crystal  space group  method  remark  highest optical phonon frequency at Γ [1/cm]
GaSbS3  Pnma  r²SCAN+rVV10  without LO-TO splitting  405
Sn3ZrF10  Cmcm  r²SCAN+rVV10  has imaginary modes; without LO-TO splitting  573
GaIrS  Pmn21  DFT (r2SCAN)  without LO-TO splitting  419
BaSrAuSb  F-43m  r²SCAN+rVV10  without LO-TO splitting  109
LaHBr2  P63/mmc  r²SCAN+rVV10  without LO-TO splitting  1019
Pb3Zn3(TeO6)(PO4)2  P321  DFT (r2SCAN)  without LO-TO splitting  1064
AgLaP2Se6  P-31c  r²SCAN+rVV10  has imaginary modes; without LO-TO splitting  456
HgCdS2  P3m1  r²SCAN+rVV10  without LO-TO splitting  296
IrLaO5  P-1  DFT (r2SCAN)  has imaginary modes; without LO-TO splitting  820
SrLiB3S6  Cc  DFT (r2SCAN)  without LO-TO splitting  948
ZrTl2S3  P21/m  r²SCAN+rVV10  without LO-TO splitting  324
Sr5Si2P6  Pbam  r²SCAN+rVV10  without LO-TO splitting  459
Tb3Si2O6Cl5  C2/m  DFT (r2SCAN)  has imaginary modes; without LO-TO splitting  1132
Al2SrSi2  P-3m1  DFT (r2SCAN)  without LO-TO splitting  372
Ga4BaO7  C2/c  DFT (r2SCAN)  without LO-TO splitting  841
β-K2SO4-type dirubidium molybdate  -  DFT (r2SCAN)  has imaginary modes; without LO-TO splitting  914